DFT results

According to DFT-r2SCAN, Pd_{Mg} in MgZnO2 (space group Pmc21, no. 26) (atomically ordered alloy) has a nearest-neighbour Pd–O distance, charge state +2 of 2.02 angstrom, a Pd off-site displacement, q = +2 of 0.33 angstrom, a nearest-neighbour Pd–O distance, charge state +1 of 2.06 angstrom, a Pd off-site displacement, q = +1 of 0.03 angstrom, a nearest-neighbour Pd–O distance, charge state 0 of 2.15 angstrom and a Pd off-site displacement, q = 0 of 0.20 angstrom.
At the rev-vdW-DF2 level, an ordered monolayer of the phosphonic acid C8H19O3P (R-PO(OH)2 → RPO3H* + ½ H2, R = octyl) on bare ZrN(100) surface (4.77 molecules per square nanometre, with 1 in the computational cell) shows a number of gauche defects in the tails of 0 per cell, a ⟨N_bonds⟩ (molecule–surface) of 2 per molecule and an avg. bond length, adsorbate O to substrate Zr of 2.20 angstrom.
At the DFT-r2SCAN level, F on O's site in amorphous In-Ga-Zn oxide (In:Ga:Zn = 3:1:2) (remark: a learned potential made the glass; not checked against measurements; the sites that gave a value needn't be typical; some of the neutral vacancies are shallow in r2SCAN, and may ionise in a larger cell) shows a standard deviation over sites of the Fermi level, counted upwards from the conduction band minimum, at which the ion takes two electrons and parts into a neutral O vacancy and a distant ion (charge +1) of 0.29 eV.
According to LAK with a full core hole on r2SCAN geometries, the O atom (of those within 4 Å) whose 1s level changes most at an O vacancy (charge +2) in a-In-Zn-O (cation ratio In:Zn = 1:5) (remark: such values missed their lab check; a learned potential made the glass; some sites aren't minima in HSE06; some sites include a lasting rearrangement of the glass) has an onset energy E_onset of the O K absorption edge at 0.25 Mb (average of 25 site values, 1 eV broadening, calibrated against the measured ZnO peak) of 531.64 eV, a photon energy at which the O K-edge absorption cross-section rises to 0.25 Mb (lowest of 25 sites, 1 eV broadening, calibrated on the experimental ZnO peak) of 530.14 eV, a highest site-resolved O K-edge NEXAFS onset (25 sites, threshold of 0.25 Mb, spectra broadened by 1 eV and calibrated to the experimental peak of ZnO) of 532.20 eV, a 1σ spread in the O K-edge onset energy across 25 sites of 0.42 eV, a mean O K-edge absorption threshold energy over the 3 sites coordinated to 2 In and 2 Zn (defined at 0.25 Mb, 1 eV broadening, energy axis calibrated on the measured ZnO peak) of 531.58 eV and a mean O K-edge absorption threshold energy over the 11 sites coordinated to 1 In and 3 Zn (defined at 0.25 Mb, 1 eV broadening, energy axis calibrated on the measured ZnO peak) of 531.50 eV.